Simulation summary

MnNiSi [P63/mmc], at 1.5 GPa by HSE06 hybrid DFT → net magnetization 1.33 μ_B/atom; vs measured: MnNiSi (phase not stated) at ambient pressure: saturation moment per atom 0.837 μB (4.2 K, at 21.6 kOe)